## orthorhombic AuAlTe₂ in Pccm
hybrid DFT (HSE06) results
computed least direct gap: 1.99 eV
computed band gap with spin-orbit coupling: 1.37 eV
computed least direct gap with spin-orbit coupling: 1.80 eV

## triclinic C₁₃H₆F₅NO₂ in P1̄
r²SCAN+rVV10 results
computed band gap: 2.86 eV

## FePdPt2 in R3m
DFT (r2SCAN) results
states at Fermi level with spin-orbit coupling: 0.77 per eV per atom

## trigonal Ta₃Mn₈Zn in P3m1
DFT (r2SCAN) results
mean Bader basin volume (Ta): 16.3 Å³
mean Bader basin volume (Mn): 13.0 Å³
mean Bader basin volume (Zn): 13.9 Å³

## Rb3CaGe2Cl9 in P-3m1
r²SCAN+rVV10 shifted to the HSE06 gap results
refractive index at 589 nm (across c): 2.02
refractive index at 589 nm (along c): 2.00

## monoclinic AgCrTeO₆ in Cc
DFT (r2SCAN) results
shear modulus: 42.5 GPa
Young's modulus: 112 GPa
Poisson ratio: 0.32
density: 5.91 g/cm³
hydrostatic bulk modulus: 90.6 GPa
universal anisotropy index: 1.5

## KNaMoS4 in P21/m
r²SCAN + spin-orbit coupling results
valence spin splitting: 0.00 meV
valence spin splitting coefficient α: 0.00 eV Å
conduction spin splitting: 0.00 meV
conduction spin splitting coefficient α: 0.00 eV Å

## monoclinic Mg₃CuAu₆ in P2₁/m
DFT (r2SCAN) results
states at the Fermi level per eV per atom of its element (Cu 3d): 0.083
states at the Fermi level per eV per atom of its element (Au 5d): 0.057